Calculated properties

With r²SCAN, we obtain for Ni2Mg5Ca in Immm a reflectance (450 nm) of 72 %, a reflectance (550 nm) of 67 %, a reflectance (633 nm) of 63 % and a reflectance (650 nm) of 62 %.
With r²SCAN, we obtain for Pt2MgLaGe2 in P-3m1 a reflectance (450 nm) of 41 %, a reflectance (550 nm) of 41 %, a reflectance (633 nm) of 44 % and a reflectance (650 nm) of 46 %.
Calculations on Sn3RhLa in P2/m with r²SCAN yield a reflectance (450 nm) of 45 %, a reflectance (550 nm) of 46 %, a reflectance (633 nm) of 49 % and a reflectance (650 nm) of 49 %.
Calculations on Zn16IrZr2 in R3m with r²SCAN yield a reflectance (450 nm) of 49 %, a reflectance (550 nm) of 50 %, a reflectance (633 nm) of 54 % and a reflectance (650 nm) of 55 %.
Calculations on Ni4ScY in F-43m with r²SCAN yield a reflectance (450 nm) of 58 %, a reflectance (550 nm) of 62 %, a reflectance (633 nm) of 71 % and a reflectance (650 nm) of 71 %.
Calculations on Ga2RhZr2 in C2/m with r²SCAN yield a reflectance (450 nm) of 47 %, a reflectance (550 nm) of 48 %, a reflectance (633 nm) of 52 % and a reflectance (650 nm) of 53 %.
Calculations on NiSbAs in Pmn21 with r²SCAN yield a reflectance (450 nm) of 61 %, a reflectance (550 nm) of 62 %, a reflectance (633 nm) of 60 % and a reflectance (650 nm) of 60 %.
With r²SCAN, we obtain for HfMg2Sc in P4mm a reflectance (450 nm) of 64 %, a reflectance (550 nm) of 60 %, a reflectance (633 nm) of 60 % and a reflectance (650 nm) of 60 %.
With r²SCAN, we obtain for PdTiMg in P4/nmm a reflectance (450 nm) of 63 %, a reflectance (550 nm) of 65 %, a reflectance (633 nm) of 60 % and a reflectance (650 nm) of 61 %.
Calculations on YSc3Zn2 in Pmc21 with r²SCAN yield a reflectance (450 nm) of 51 %, a reflectance (550 nm) of 52 %, a reflectance (633 nm) of 58 % and a reflectance (650 nm) of 58 %.
Calculations on Al4IrCo2 in R-3m with r²SCAN yield a reflectance (450 nm) of 41 %, a reflectance (550 nm) of 46 %, a reflectance (633 nm) of 49 % and a reflectance (650 nm) of 51 %.
Calculations on Ru2Y3La2 in C2/m with r²SCAN yield a reflectance (450 nm) of 54 %, a reflectance (550 nm) of 56 %, a reflectance (633 nm) of 54 % and a reflectance (650 nm) of 54 %.
Calculations on MoRh6In in P4/mmm with r²SCAN yield a reflectance (450 nm) of 70 %, a reflectance (550 nm) of 74 %, a reflectance (633 nm) of 69 % and a reflectance (650 nm) of 68 %.
Calculations on Zr4IrZn in I422 with r²SCAN yield a reflectance (450 nm) of 54 %, a reflectance (550 nm) of 56 %, a reflectance (633 nm) of 59 % and a reflectance (650 nm) of 60 %.
Calculations on Ba5MgIn4 in P4/mmm with r²SCAN yield a reflectance (450 nm) of 57 %, a reflectance (550 nm) of 64 %, a reflectance (633 nm) of 63 % and a reflectance (650 nm) of 63 %.
Calculations on Au2PdGe4 in P2/m with r²SCAN yield a reflectance (450 nm) of 61 %, a reflectance (550 nm) of 65 %, a reflectance (633 nm) of 65 % and a reflectance (650 nm) of 65 %.